W (Pm$\bar{3}$n, No. 223), vacancy-assisted aluminum migration, on W's site, paired with a vacancy of W; optB86b-vdW on r2SCAN geometries (remark: not checked against measurements); migration barrier (along [010]): 2.65 eV; upper bound on the migration barrier (in all three dimensions): 2.65 eV; top of the highest hop in which the guest moves (above the lowest guest-vacancy pair): 2.21 eV; solute-vacancy binding energy (positive if they attract): 0.08 eV
solid Bi(OtBu)3, molecular crystal, space group P63, 6 formula units per primitive cell; rev-vdW-DF2; density: 1.883 g/cm³; lattice constant a: 16.828 Å; lattice constant c: 9.241 Å; lowest optical phonon wavenumber at Γ: 14 cm-1
wurtzite ZnO (P63mc), Co on Zn's site, charge 0, spin 3/2, about C3v symmetry, nucleus: O with 3 Zn at 1.97 Å and 1 Co at 1.99 Å, 1.99 Å from the atom with the most spin, mean of 4 alike; HSE06; principal ¹⁷O hyperfine value (smallest in size): -9.82 MHz; principal ¹⁷O hyperfine value (middle in size): -10.1 MHz; principal ¹⁷O hyperfine value (largest in size): -16.7 MHz; core-polarization part of the isotropic ¹⁷O hyperfine coupling: 2.34 MHz
MoP (P-6m2), slip by [0001] on (01-10); LDA on r2SCAN geometries (remark: not checked against measurements); unstable stacking fault energy (relaxed only along the normal): 2181 mJ/m²
hydroxylated m-ZrO$_2$($\bar{1}$11) surface (4.5 bridging OH/nm²), butylphosphonic acid adsorbed, 1.33 nm² cell; HSE06-D3(BJ)//r2SCAN+rVV10 (remark: not checked against measurements; includes a rearrangement of the surface); molecular adsorption energy (negative if bound): -2.69 eV
a-InGaZnO$_4$ at a low density of 5.24 g/cm³, O atom (neighbours Ga at 1.79 Å (which has 4 O), Ga at 1.79 Å (4 O); 2.98 Å from the defect) at an O vacancy (charge +2; the missing O was bonded to 2 In and 2 Zn; nearest metals Zn at 2.3 Å, Zn at 3.1 Å, In at 3.1 Å and In at 3.2 Å); LAK ΔSCF on r2SCAN geometries (remark: not checked against measurements; a learned potential made the glass; without the cell's charged background, about 0.2 eV higher per unit of positive charge); core-level O 1s binding-energy shift (relative to its element's mean in the defect-free film): -0.52 eV
RhAl (Pm$\bar{3}$m, No. 221), freestanding [111]-oriented nanowire, 0.81 nm in diameter,, 20 atoms per repeat, as Al10Rh10; PBEsol on rescaled r2SCAN geometries; density of states at the Fermi level: 0.332 states/(eV atom)
CHCHCHCCHCHO(a) → CHCHCHCCHCO(a) + H(a) on the Ir(111) facet; harmonic transition-state theory on RPBE//rev-vdW-DF2; log10 of the forward rate constant in s⁻¹ (200 °C): 12.3; log10 of the forward rate constant in s⁻¹ (300 °C): 12.4; log10 of the forward rate constant in s⁻¹ (400 °C): 12.5; log10 of the backward rate constant in s⁻¹ (300 °C, per site at unit coverages): 8.3
adsorbate-free Mo(110), etch step NF3(g) → F (on 3 Mo) + NF2 (on 1 Mo) (NF3 breaking its N-F bond), 1.12 nm² cell; rev-vdW-DF2//r2SCAN+rVV10 (remark: not checked against measurements); adsorption energy before reaction (negative if bound): -0.40 eV; reaction energy (from the separated reactants to the product): -4.13 eV
gaseous GaMe2(tBu), name: (tert-butyl)dimethylgallium; PBE0-D3(BJ)//ωB97X-D3(BJ) (remark: not checked against measurements; the ion is at best metastable); adiabatic electron affinity: 0.05 eV; anion vertical detachment energy: 0.80 eV
PF$_2$O(a) → PFO(a) + F(a) on the Rh(111) facet; rev-vdW-DF2; P-F distance in the transition state (breaking bond): 2.25 Å; magnitude of the transition state's imaginary frequency (rigid slab): 169 cm-1; net Bader charge on the adsorbate in the transition state: -0.57 e; zero-point correction to the forward barrier: -0.04 eV
gas-phase reaction Al(C2H5)2F → Al(C2H5)(CH2)F + CH3; r2SCAN+rVV10//PBE0-D3(BJ) (remark: not checked against measurements); reaction enthalpy at 298 K: 312.5 kJ/mol
CoSi$_2$(111) (bare, Si-Co-Si termination), C atom (bonded to 2 H, N and C; one of 2 alike) of intact adsorbed SiH3(NEt2), coverage 0.91 per nm²; PBEsol ΔSCF on r2SCAN+rVV10 geometries (remark: not checked against measurements; at best metastable, as a reacted form is lower); core-level C 1s binding-energy shift (relative to C bonded to 2 H, N and C in gaseous SiH3(NEt2), after adding the adsorbate-free surface's work function): -0.52 eV
one Ne atom on free-standing pristine monolayer 1T-HfS2; HSE06-D3(BJ) on r2SCAN+rVV10 geometries (remark: r2SCAN+rVV10 missed its lab check on the few such cases measured; bonds of the sheet break open; may not be converged; partly strain, at r2SCAN+rVV10's lattice constant); energy relative to the free gas (at the transition state for passing through): 4.42 eV; barrier to pass through the sheet from its physisorption well: 4.45 eV
first transition state in the aqueous oxidation of the Si-Ge bond of SiH2(GeH3)-GeH3 (a cluster model of SiGe) by H2O2 with NH3, 3 further explicit waters, etchant at 1 mol/L, its parts already together, multistep oxidation; at this point: Si-O forms; B3LYP-D4/C-PCM; Si-Ge distance (bond to the leaving group): 2.394 Å; magnitude of the imaginary frequency: 78 cm-1; Si-O distance (forming bond): 2.335 Å; angle between the forming bond and the bond to the leaving group: 79 degrees
diamond cubic Si, iron interstitial (Fe$_{\mathrm{i}}$), charge +1, spin 3/2, about C3v symmetry, nucleus: Si with 4 Si at 2.35 to 2.36 Å, 4.56 Å from the atom with the most spin, mean of 3 alike; DD-PBE0 on HSE06 geometries; net spin on the atom (in its Voronoi cell): 0.007 electrons
near-interface Ge dangling bond with two Si and one Ge back-bonds at SiO$_2$ on strain-relaxed Si$_{0.5}$Ge$_{0.5}$(001), 0.5 Å into the Si0.5Ge0.5 from interface 2, total charge 0, reaction: Ge• + H2 → Ge-H + H; RPBE (remark: one path at one site in one model; the released atom ends up bonded, not free; the same calculation in HSE06 missed its lab check); energy of the initial state relative to the neutral dangling bond alone and H2 in the gas: 0.10 eV; reaction energy from separated reactants to separated products: 1.62 eV
a-HfO$_2$ slab with 6.7 surface OH per nm², reaction O-[C6H11]* + HfCp(NMe2)3 → O-Hf(C5H5)(NMe2)2* + [C6H11]NMe2 (HfCp(NMe2)3 = (cyclopentadienyl)tris(dimethylamido)hafnium) at a full inhibitor layer of 3-hexyne (bound by hexyne + H* → C6H11*; 2.5 per nm²), less one molecule per cell,, 1.19 nm² cell; r2SCAN+rVV10 (remark: an unconfirmed saddle; one patch of a glass that a learned potential made); reacting C-N distance at the transition state: 1.48 Å; reacting Hf-O distance at the transition state: 2.03 Å; reacting C-O distance at the transition state: 1.95 Å; reacting Hf-N distance at the transition state: 2.59 Å
gas-phase dissociative electron attachment e⁻ + Ga(acac) → Ga⁻ + acac, acac: acetylacetonato; ωB97M-V//ωB97X-D3(BJ) (remark: not checked against measurements; an atom's spin-orbit lowering may be too small); thermochemical threshold energy at 0 K: 4.11 eV
gas-phase dissociation AsH(vinyl) → As(vinyl) + H; ωB97M-V//ωB97X-D3(BJ) (remark: not checked against measurements); bond dissociation energy at 0 K: 2.92 eV
isolated Co adatom on one Cu layer pseudomorphic with Ru(0001); r2SCAN+rVV10 (remark: not checked against measurements; the added element's arrangement is assumed); hopping diffusion barrier in the easiest direction: 0.073 eV
H-covered Si(001)-2×1, with one Ge atom just under the site, reaction H* + H* → H2(g) (recombinative desorption) at neighbouring atoms of two dimers in one row (Si-H and Si-H), 2.36 nm² cell; ωB97M-V//r2SCAN+rVV10 (remark: not checked against measurements); reaction energy (to the separated products): 2.73 eV; reaction energy (to the adsorbed products, before desorption): 2.67 eV; desorption energy of the gaseous product: 0.05 eV
gas-phase reaction SiBr3CH3 → SiBr3 + CH3; RPBE//PBE0-D3(BJ) (remark: not checked against measurements); reaction enthalpy at 298 K: 319.8 kJ/mol
amorphous InZnO_x (In/Zn = 1/3), Zn atom (bonded to 4 O; 2.40 Å from the defect) at an O vacancy (charge 0; the missing O was bonded to 1 In and 3 Zn; nearest metals Zn at 1.7 Å, In at 1.9 Å, Zn at 2.1 Å, Zn at 2.4 Å and Zn at 3.2 Å); LAK on r2SCAN geometries (remark: such values missed their lab check; a learned potential made the glass; it may ionize in a larger cell; the sign means little, as η is near 1); quadrupole coupling C_Q of ⁶⁷Zn: -26.3 MHz
β-Si$_3$N$_4$(0001) termination carrying 6.0 NH$_2$ + 6.0 NH per nm², C atom (bonded to O and 2 C) of intact adsorbed hexafluoroacetylacetone (enol), coverage 0.67 per nm²; r2SCAN+rVV10 (remark: at best metastable, as a reacted form is lower); bond length C-O: 1.28 Å; shortest bond length C-C: 1.37 Å; longest bond length C-C: 1.53 Å; height above the adsorbate-free surface's top heavy atom: 2.4 Å
Y$_3$Cu$_4$Si$_4$ (Immm, No. 71), r2SCAN structure, axes a < b < c; LAK + Boltzmann transport with a constant mean free path (remark: the same calculation in r2SCAN missed its lab check; so anisotropic that a polycrystal's value can lie far from the mean); ordinary weak-field Hall coefficient at 295 K (negative if electron-like) (field along a): 3.89 ×10⁻¹⁰ m³/C; ordinary weak-field Hall coefficient at 295 K (negative if electron-like) (field along b): 7.52 ×10⁻¹⁰ m³/C; ordinary weak-field Hall coefficient at 295 K (negative if electron-like) (field along c): 12.3 ×10⁻¹⁰ m³/C; ordinary weak-field Hall coefficient at 295 K (negative if electron-like) (averaged over directions): 7.91 ×10⁻¹⁰ m³/C
interstitial Na in amorphous InGaZnO$_4$, charge +1, Fermi level at mid-gap, mean over cells' lowest sites; PBEsol on r2SCAN geometries (remark: not checked against measurements; a learned potential made the glass); solution energy (against bulk Na): -2.71 eV; solution energy (against a free Na atom): -3.86 eV
180° domain wall parallel to (31$\bar{4}$0) in CuI (wurtzite, P6_3mc), an IDB* with a kink every 3½ cells, whose step moves those kinks, at -3% biaxial strain across the polar axis; LDA on r2SCAN+rVV10 geometries (remark: not checked against measurements; a lower form on the path isn't counted); wall energy: -20.8 mJ/m²; barrier for the whole wall to move one step: 61.1 mJ/m²
gaseous HfI(NMe2)3⁻, doublet, anion of: tris(dimethylamido)iodohafnium; ωB97X-D3(BJ) (remark: the ion is at best metastable); lowest Hirshfeld spin population on one dimethylamido ligand: 0.05; highest Hirshfeld spin population on one dimethylamido ligand: 0.07
amorphous Si$_2$N$_2$O surface with 1.7 NH$_2$/nm², 3.4 OH/nm² and 3.4 NH/nm², etch step (*NH)2(*O)SiF + HF(g) + H2O(g) → (*NH)(*O)SiF2 + *NH2 + H2O(g) (HF breaking the Si-N back bond, with H2O as the proton's relay), at the Si that starts bonded to F at 1.59, O at 1.64, N at 1.69 and N at 1.71 Å, whose 1.71 Å bond breaks, 1.18 nm² cell; r2SCAN+rVV10 (remark: not checked against measurements; its edge-sharing tetrahedra may be unusually reactive; one patch of a glass that a learned potential made; one site of one small amorphous model; the surface is metastable, as it has a lower form); reaction energy (from the separated reactants to the separated products): -1.37 eV; reaction energy (from the separated reactants to the adsorbed products, before desorption): -1.93 eV; desorption energy of the gaseous product: 0.56 eV
HfO$_2$ in the tetragonal P42/nmc phase with 12.5% silicon substitution on the cation sublattice, stress-free, one quasi-random Hf28Si4O64 cell; HSE06 (remark: the same calculation in r2SCAN+rVV10 missed its lab check; the tetragonal cell is distorted, and is tetragonal only on average; the cell is held, and may deform if free); mean static permittivity (at fixed strain): 24.4; lowest principal static permittivity (at fixed strain): 16.9; middle principal static permittivity (at fixed strain): 22.4; highest principal static permittivity (at fixed strain): 33.8
diffusion of S along the Σ9 (221)[1$\bar{1}$0] symmetric tilt grain boundary of fcc Cu; RPBE (remark: the same calculation in r2SCAN missed its lab check); energy of the substitutional S above the most stable state of S there: 0.00 eV; energy of the pair of substitutional S and a vacancy on Cu sites above the most stable state of S there: 0.29 eV; energy of the S interstitial or interstitialcy above the most stable state of S there: 0.25 eV